Simulation summary

compound	symmetry	theory	strength of the strongest infrared line [km/mol per formula unit]	strength per volume of all the infrared lines [km/mol per Å³]	share of the strongest infrared line in the strength of all [%]	highest vibration at Γ, without the longitudinal shift [cm⁻¹]
triclinic La3GdW6O24	P1	r2SCAN	3711	57.43	13	961